Simulation summary

PbAl5Ba5 (P-6m2), neutral Pb interstitial, supercell of 33 atoms
functional: GGA-PBE
largest shift of a host atom: 3.593 Å

RbK5S6 (Amm2)
functional: GGA-PBE
computed widest gap near the Fermi level: 1.460 eV
computed gap between filled and empty levels: 1.460 eV

SnSSe (P2/m), two-dimensional (2D) nanosheet, 1 ML
functional: HSE06@PBE
electron affinity: 5.11 eV

Ge2N2O (Cmc21)
functional: revPBE
computed band gap: 2.78 eV

HgCu3C (R-3m)
functional: GGA-PBEsol
density of states within about 0.4 eV of the Fermi level: 0.307 states/eV per atom

Zn4Li4AsP3 (P-43m)
functional: PET-OMAD-S (machine-learned potential)
shear modulus (Hill average): 49.86 GPa
Young's modulus (Hill average): 119.1 GPa
highest zone-centre vibration of the computed cell: 399.5 cm⁻¹
energy of mixing from LiZnAs and LiZnP in the F-43m structure: 3.752 meV/atom
Poisson's ratio (Hill average): 0.194
longitudinal speed of sound in a polycrystal: 5.697 km/s

Pd2LaGe2 (I4/mmm), neutral Pd vacancy, vs. pure elements, 25 atoms/cell
functional: r2SCAN meta-GGA
defect formation energy: 1.45 eV

WMoSe2Te2 (P3m1)
functional: HSE06 hybrid DFT
remark: doubtful: the step to a band edge, which was taken from another method's bands, may not hold here
computed widest gap near the Fermi level: 0.974 eV
computed gap between filled and empty levels: 0.974 eV

Al3Ga2InN6 (P3m1), neutral Al vacancy (site 3 of 3), vs. pure elements, 36 atoms/cell
functional: GGA-PBE
remark: doubtful
defect formation energy: 8.55 eV

CoTi (P4/mmm)
functional: r2SCAN meta-GGA
net moment: 0.44 μB per atom

GaIn3P4 (P3m1), neutral P vacancy (site 3 of 8), vs. pure elements, 48 atoms/cell
functional: SCAN
remark: doubtful: it includes the strain energy of another functional's geometry
defect formation energy: 3.46 eV

Tl3AsSe3 (R3m)
functional: GGA-PBEsol
energy of formation: -0.26 eV per atom